{"compound": "bare (100) face of TiN", "system": "MoCl5 adsorbed on a full inhibitor layer of 1,3-diisopropylimidazol-2-ylidene (bound by IiPr → C9H15N2* + ½ H2; 1.7 per nm²), 1.78 nm² cell", "method": "r²SCAN+rVV10", "remark": "its electronic state is in doubt", "d(Cl_ads–Ti_surf), shortest [Å]": 2.53, "precursor Mo height above the top non-hydrogen atom of the undisturbed layer [Å]": -0.4, "net QTAIM (Bader) charge of the adsorbed species [e]": -1.59}